Computed values

With r2SCAN, we obtain for Rb2VPAs (Immm) (at 4.5 GPa) a net spin moment of 0.4 μ_B/atom. Calculations on orthorhombic Cs₂Na₃CoO₄ (Ibam, No. 72) with r2SCAN yield a net spin moment of 0.0 μ_B/atom.